Task: estimate the WC result for MgPt2 in Fd-3m, #227.
Answer: formation energy -0.53 eV/atom

Q: What does r²SCAN+D4 give for C14H8S2 in P2_1/c, #14?
A: The formation energy is -0.01 eV/atom.

Task: estimate the MS2 result for LaGa2Si2 in P-3m1.
Answer: formation energy -0.31 eV/atom

Q: What does OFR2 give for NbMo3Se6Te2 in P3m1, #156 (remark: doubtful: it includes the strain energy of another functional's geometry)?
A: The formation energy is -0.66 eV/atom.

Q: What does PET-MAD-S 1.6+D3(BJ) (machine-learned potential) give for InTeF in P-1, #2?
A: The formation energy is -1.44 eV/atom.

Task: estimate the DFT-PBEsol result for In2CoNiSb2 in R3m, #160.
Answer: formation energy -0.14 eV/atom

Task: estimate the r²SCAN-L result for Zr3Pt2Si4 in C2/m, #12.
Answer: formation energy -0.86 eV/atom

Task: estimate the r²SCAN+rVV10 result for WSn2 in Fddd, #70.
Answer: formation energy 0.22 eV/atom

Task: estimate the MS-B86bl result for RbKZnTe in F-43m, #216.
Answer: formation energy -0.50 eV/atom

Q: What does rev-vdW-DF2 give for In5BiSe9 in Cm, #8?
A: The formation energy is -0.47 eV/atom.

Q: What does DFT-r2SCAN give for stillwellite-type SrBPO5 in P3221?
A: The formation energy is -2.95 eV/atom.

Task: estimate the DFT-PBEsol result for AgCu4S4 in P-3m1, #164.
Answer: formation energy -0.19 eV/atom

Q: What does PET-OMat-S (machine-learned potential) give for TaTiWMo5 in I4mm?
A: The formation energy is -0.12 eV/atom.

Q: What does DFT (LDA) give for Ti2Ir3Ni2Al3 in P4mm, #99 (remark: doubtful: it includes the strain energy of another functional's geometry)?
A: The formation energy is -0.78 eV/atom.

Task: estimate the DFT-HSE06 result for AuCu2GeTe4 in I-42m, #121 (remark: doubtful: it includes the strain energy of another functional's geometry).
Answer: formation energy -0.15 eV/atom

Task: estimate the DFT (LDA) result for LaPtAuCd2 in P4/nmm, #129 (remark: doubtful: it includes the strain energy of another functional's geometry).
Answer: formation energy -0.54 eV/atom

Task: estimate the MACE-MPA-0 (machine-learned potential) result for URh2Si2 in Fmmm, #69.
Answer: formation energy -0.81 eV/atom

Q: What does SCAN give for V2CoNi2Si4 in P3m1, #156?
A: The formation energy is -0.22 eV/atom.

Q: What does BLYP give for MgZn4Se4Te in Imm2 (remark: doubtful: it includes the strain energy of another functional's geometry)?
A: The formation energy is -0.82 eV/atom.

Q: What does DFT-r2SCAN give for Ni4AgSn in C2/m, #12 (remark: doubtful: it includes the strain energy of another functional's geometry)?
A: The formation energy is 0.09 eV/atom.

Q: What does MACE-MPA-0 (machine-learned potential) give for HfPdNiGa in F-43m, #216?
A: The formation energy is -0.61 eV/atom.

Task: estimate the r²SCAN+SOC result for YZnPb in P6_3/mmc, #194.
Answer: formation energy -0.57 eV/atom

Task: estimate the LAK result for SnWSSe3 in Pm (remark: doubtful: it includes the strain energy of another functional's geometry).
Answer: formation energy -0.28 eV/atom

Task: estimate the mBEEF result for La3NbO7 in Pnma (remark: doubtful: it includes the strain energy of another functional's geometry).
Answer: formation energy -3.64 eV/atom